In2Al2AsSb3 (space group P3m1) by PBEsol (remark: without LO-TO splitting) → highest optical phonon frequency at Γ 341 1/cm
monoclinic AlNbO4 (space group C2/m), hafnium on the aluminum site (Hf_{Al}), with 25% hafnium by DD-RSH-CAM → calculated largest spacing between adjacent energy levels near the Fermi level 3.936 eV, total spin moment ms of the cell 1 μB, maximum atom-resolved spin moment 0.766 μB
LaScAl4 (space group C2/m), neutral scandium-on-lanthanum antisite defect (Sc_{La}), 36-atom simulation cell by rSCAN → density of states N(E) averaged over approximately EF ± 0.4 eV 0.546 states/eV per atom
ZnSiSb2 (space group I-42d), (110) slab, film thickness 8.5 Å by MS1 → calculated band-gap energy 0.28 eV
MoNi5 (space group Cmmm), (100) surface, 7.1 Å film by PBEsol → calculated band-gap energy 0.00 eV
SrAu2Al2 (space group P4/nmm), (100) slab, film thickness 6.7 Å by HSE06 (remark: doubtful: it includes the strain energy of another functional's geometry) → surface energy γ 0.93 J/m2
WCo2Ni (space group P4/mmm) by MS1 (remark: doubtful: the average over energy may be far from the value at the Fermi level itself, and can even change the other way) → density of states N(E) averaged over approximately EF ± 0.4 eV 0.908 states/eV per atom
BeO (space group P6_3/m), (0001) slab, film thickness 8.3 Å by Tersoff (force field) → surface energy γ 0.62 J/m2
SrCu3 (space group C2/m), neutral Cu vacancy (site 4 of 4), 36-atom cell by r2SCAN+SOC → density of states N(E) averaged over approximately EF ± 0.4 eV 0.435 states/eV per atom
NaIBr2 (space group P6_3/mmc), tellurium on the bromine site (Te_{Br}), 1 out of 16 by HSE06 (remark: doubtful: it includes the strain energy of another functional's geometry) → ΔE_sub 1.92 eV
InGa7P5As3 (space group Pm), carbon on the phosphorus site (C_{P}) (site 1 of 5), 1 out of 10 by PET-MAD-S 1.6 (machine-learned potential) → ΔE_sub 2.76 eV
Sc3IrO (space group Cmcm), neutral iridium-on-scandium antisite defect (Ir_{Sc}) (15-fold site), 30-atom host supercell, chemical potentials taken from the elemental phases by PBEsol → ΔEf 1.47 eV
Sc3Pd2Cu (space group P4/mmm) by SevenNet-l3i5 (machine-learned potential) → formation energy -0.71 eV per atom
β-FeSi2, chlorine on the iron site (Cl_{Fe}) (site 2 of 2), 1 out of 16 by LDA (remark: doubtful: the moment doesn't fit the electron count, so bands are partly filled on this k-mesh) → total spin moment ms of the cell 0.894 μB, maximum atom-resolved spin moment 0.207 μB
HfTaS2Te2 (space group P3m1), neutral Ta-on-Te antisite (next to 3 Ta), 24-atom cell by r2SCAN+D3(BJ) → density of states N(E) averaged over approximately EF ± 0.4 eV 0.375 states/eV per atom
InGa3Al2P6 (space group C2), (100) slab, film thickness 5.9 Å by PBEsol+D3(BJ) → electron affinity 4.95 eV
Mg2CdZn2O5 (space group I-4m2), yttrium on the magnesium site (Y_{Mg}), 1 out of 10 by r2SCAN+D3(BJ) (remark: doubtful: it includes the strain energy of another functional's geometry) → ΔE_sub -1.23 eV
CsLiCdTe2 (space group I-4m2) by HSE06 → hole eff. mass (directional harmonic avg.) 0.515 m_0, Hill-averaged shear modulus GH 10.86 GPa, Hill-averaged Young's modulus 27.17 GPa, elastic constant C11 43.02 GPa, elastic constant C12 6.19 GPa, elastic constant C13 9.98 GPa
V2MnPd6 (space group C2/m), (001) slab, film thickness 7.7 Å by SevenNet-l3i5 (machine-learned potential) → surface energy γ 1.38 J/m2
MgRh2Al (space group P4/mmm) by r2SCAN+SOC → formation energy -0.89 eV per atom
α-PbO2-type CaCl2, bismuth on the calcium site (Bi_{Ca}), 1 out of 8 by PBEsol → total spin moment ms of the cell 1 μB, maximum atom-resolved spin moment 0.404 μB
Sr2SnGe2 (space group P4/mbm), neutral tin-on-germanium antisite defect (Sn_{Ge}), 30-atom simulation cell by PBEsol → density of states N(E) averaged over approximately EF ± 0.4 eV 0.433 states/eV per atom
PdZrSb2, (100) film, approximately 8 Å thick, indexed in the ordered unit cell, with As on the outermost Sb sites by mBEEF (remark: doubtful) → density of states N(E) averaged over approximately EF ± 0.2 eV 0.655 states/eV per atom
TaRhNi4 (space group F-43m) by r2SCAN → density of states N(E) averaged over approximately EF ± 0.4 eV 1.043 states/eV per atom, Hill-averaged shear modulus GH 123.7 GPa, Hill-averaged Young's modulus 320.3 GPa, elastic constant C11 420.4 GPa, elastic constant C12 179.2 GPa, elastic constant C44 125.9 GPa
Pt2AgSe4 (space group P2/m) by HSE06 → calculated largest spacing between adjacent energy levels near the Fermi level 0.691 eV, calculated energy of the lowest unoccupied state relative to the highest occupied state 0.691 eV
ZrTiN2 (space group P4mm), sulfur on the nitrogen site (S_{N}) (site 3 of 6), 1 out of 24 by r2SCAN+SOC → density of states N(E) averaged over approximately EF ± 0.4 eV 0.407 states/eV per atom
AgAl4 (space group I4/mmm), cadmium on the silver site (Cd_{Ag}), 1 out of 5 by vdW-DF2 → ΔE_sub 0.51 eV
InAlSe2 (space group I4/mcm) by MACE-MPA-0 (machine-learned potential) → average volume per atom 27.9 Å^3/atom
BiGaTeO6 (space group P312), (11-20) slab, film thickness 7.8 Å by PBEsol → electron affinity 5.17 eV
V3SnO8 (space group P1) by HSE06 → calculated largest spacing between adjacent energy levels near the Fermi level 2.004 eV, calculated energy of the lowest unoccupied state relative to the highest occupied state 2.004 eV, maximum atom-resolved spin moment 0.882 μB
Sr6Sb3O2 (space group I4/mmm) by MACE-MPA-0 (machine-learned potential) → elastic constant C44 21.97 GPa, Voigt-Reuss-Hill Poisson ratio ν_VRH 0.221, aggregate compressional wave velocity VP 3.880 km s⁻¹, polycrystalline shear wave velocity 2.322 km s⁻¹, θD from the mean sound velocity 244.1 K
Ga2AlN3 (space group P31m), tin on the gallium site (Sn_{Ga}) (site 1 of 2), 1 out of 12 by HSE06 (remark: doubtful: it includes the strain energy of another functional's geometry) → ΔE_sub 3.99 eV